We ran HSE06 on cobalt at the copper position (Co_Cu) (12-fold site) in Cu₇Al₆ (R3̄m) (1-in-28 replacement) (remark: doubtful: it includes the strain energy of another functional's geometry) and found that its substitution energy is 0.28 eV.